DFT results

| compound | symmetry | functional | remark | magnetization M [Bohr magnetons per atom] |
|---|---|---|---|---|
| Ag2O11Ta4 | R-3c | r2SCAN+rVV10 | - | 0.0 |
| NaSrLaW3O12 | I-4 | hybrid DFT (HSE06) | - | 0.0 |
| FeIr2Mg | P4/mmm | DFT (r2SCAN) | - | 1.1 |
| NaCu2Ta4O12 | Immm | DFT (r2SCAN) | the magnetic order is undecided | 0.1 |